Calculated properties

Compound, Symmetry, Case, experiment, Method, Result
β-Si3N4, P63/m, -, Si3N4 (amorphous): band gap = 4.8 eV (photoelectron spectroscopy), HSE, computed band-gap energy 5.79 eV
CuMg6Ni11O18, #1, -, -, r2SCAN+U, density 5.73 g/cc; formation energy ΔE_cp relative to the most competing phases 15 meV/atom
CsBiTe2, C2/c, (010) surface, -, r2SCAN+rVV10, surface energy γ 0.18 J m⁻²
MgBeSc2O5, #55, -, -, r²SCAN, density 3.52 g/cc; formation energy ΔE_cp relative to the most competing phases 54 meV/atom; cohesive energy per atom 6.50 eV/atom
Ba2MgCl6(01-12), #147, -, -, r2SCAN+rVV10, surface energy γ 0.39 J m⁻²
GdIn6GaSe20, #4, -, -, r²SCAN, formation energy per atom -0.56 eV/atom
AlWO4, P21/c, -, AlWO4 (C2/m): density = 7.69 g/cm³ (single crystal), r2SCAN+U, density 7.56 g/cc
LiBaCuS2, Fddd, -, -, r²SCAN, formation energy per atom -1.49 eV/atom
Ga8Sn3O16, #164, -, -, r²SCAN, formation energy per atom -1.89 eV/atom
Ni13Ir8B8, #225, -, -, r²SCAN, maximum local magnetic moment 1.05 μ_B; saturation magnetisation μ_0M_s 0.17 T; magnitude of the spin polarisation of the Fermi-level density of states 43 %
GeS, #59, -, GeS (Pnma): cohesive energy = 715 kJ/mol (heats of formation); GeS (amorphous): density = 3.31 g/cm³ (freshly precipitated powder), r2SCAN+rVV10, density 3.66 g/cc; formation energy ΔE_cp relative to the most competing phases 45 meV/atom; cohesive energy per atom 3.82 eV/atom
Li2C2, Immm, -, -, r2SCAN+rVV10, area-weighted mean surface energy from the Wulff construction 0.49 J m⁻²; fraction of the Wulff shape covered by the predominant {hkl} family 58 %; ECS flatness 1.09; degree of elongation of the equilibrium particle shape 1.33; sphericity of the equilibrium crystal shape 0.83; 5 nm particle formation energy -0.016 eV/atom